Calculations on Zr3In2Al(110) surface (P4/mmm) (4.4-Å-thick slab) with r2SCAN meta-GGA yield a workfunction of 3.75 eV. With HSE06 hybrid DFT, we obtain for the (100) surface of CuZn8 (I4/mmm) (8.0 Å film) (remark: doubtful) a density of states N(E) averaged over approximately EF ± 0.2 eV of 0.311 states/eV per atom. With MS2, we obtain for a neutral Si vacancy (site 1 of 2) in Mg2Si (P-62m) (54-atom cell, Mg-rich) (remark: doubtful: it includes the strain energy of another functional's geometry) an E_form of 1.16 eV. Calculations on neutral antisite W on the Se sublattice (WSe) (site 5 of 6) in TaW3S2Se6 (Pm) (relative to the pure elements, supercell of 24 atoms) with HSE06 hybrid DFT (remark: doubtful: it includes the strain energy of another functional's geometry) yield an E_form of 5.92 eV. With r2SCAN+rVV10, we obtain for In2Si2O7 (C2/m) a calculated largest energy gap near the Fermi level of 3.576 eV and a calculated HOMO-LUMO gap of 3.576 eV. Calculations on ordered AlP0.8Sb0.2(010) surface (Cm) (5.9-Å-thick slab) with HSE12s (remark: doubtful: it includes the strain energy of another functional's geometry) yield a surface formation energy of 0.94 J/m^2. With DFT (PBEsol), we obtain for Ti2ZnAl2Ga (P2/m) a density of states N(E) averaged over approximately EF ± 0.4 eV of 0.480 states/eV per atom and a ΔE_mix vs. Cmmm Ti2ZnAl3 and Cmmm Ti2ZnGa3 of -5.503 meV/atom. Calculations on CsHO (Pnma) with HSE06 hybrid DFT yield an atomic volume of 19.4 Å³ per atom. Calculations on neutral Kr at an interstitial site (Kr_i) in NaZnP (P63/mmc) (simulation box of 24 atoms) with DD-r2SCANH yield a calculated largest energy gap near the Fermi level of 1.947 eV and a calculated HOMO-LUMO gap of 1.947 eV. With HSE06 hybrid DFT, we obtain for Ga on the Si site (GaSi) in Sc3CuZn3Si2 (P31m) (on 1 of 6 sublattice sites) a density of states N(E) averaged over approximately EF ± 0.4 eV of 0.244 states/eV per atom. Calculations on Co3Zn (P-6m2) with r2SCAN meta-GGA yield a density of states N(E) averaged over approximately EF ± 0.4 eV of 0.731 states/eV per atom, a spin polarization P close to the Fermi level of -61.53 % and a largest local magnetic moment (spin contribution) of 1.928 μ_B. With HSE06 hybrid DFT, we obtain for N substituting for S (3-fold site) in Ir3S8 (R-3) (1 in 24) (remark: doubtful: the cells may differ in a second way, such as a distortion that only some of them made, so their differences needn't come from the stated change) a density of states N(E) averaged over approximately EF ± 0.4 eV of 0.033 states/eV per atom. Calculations on a 2D sheet of Hf2TaSSe5 with BEEF-vdW yield a workfunction of 5.16 eV. With DFT-LDA, we obtain for a (110) thin film of Hf2NbGa (approximately 7 Å thick, with Zn on the outermost Ga sites) a calculated band gap Eg of 0.00 eV. With r2SCAN meta-GGA, we obtain for USeTe(110) surface (Pnma) (3.7-Å-thick slab) a magnetic moment per atom of 0.67 μ_B/atom. Calculations on the (110) surface of Sn3GeSe4 (P2/c) (10.5 Å film) with DFT (PBEsol) yield a calculated direct band gap of 0.457 eV.